DFT results

[HSE06 ΔSCF on r2SCAN geometries] wurtzite GaN in P63mc, Cd on Ga's site next to Sc on Ga's site, charge -1, atom: Sc with 4 N at 2.01 to 2.08 Å, part of the defect (remark: such values missed their lab check, which had only other elements): Sc 2p BE shift referenced to the scandium-on-gallium defect with charge 0 = -0.61 eV